DFT results

Task: estimate the rev-vdW-DF2 result for the reaction CH3CH(CH3)OH* → CH3CH(CH2)OH* + H* on Ir(111) precovered with 1.9 (Cp) per nm² (1.61 nm² cell) (remark: this method missed its lab check on clean surfaces' barriers; the layer has a lower arrangement that the search missed).
Answer: transition-state energy relative to the adsorbed reactant 0.79 eV and transition-state energy referenced to the vapour-phase reactant 0.11 eV

Q: What does rev-vdW-DF2 give for CH3OH* → CH3O* + H* on Ru(0001) at a MeCp precoverage of 1.9 nm⁻² (supercell area of 1.59 nm²) (remark: this method missed its lab check on clean surfaces' barriers)?
A: The transition-state energy relative to the adsorbed reactant is 0.58 eV and the reverse barrier referenced to the products adsorbed separately is 1.41 eV.